First-principles data

Q: What does ωB97M-V/SMD//B3LYP-D4 with no outer waters give for the aqueous [Hf(C₂O₄)₃(H₂O)₂]²⁻ ion (square antiprismatic, singlet, ligand bound by 6 carboxyl O; ligand, in any protonation state: oxalate)?
A: The Hf partial atomic charge (IAO) is 1.75 e, the mean intrinsic atomic orbital charge per oxalate ligand is -1.38 e, the mean IAO fragment charge per aquo ligand is 0.20 e and the q_IAO(most positive H) is 0.440 e.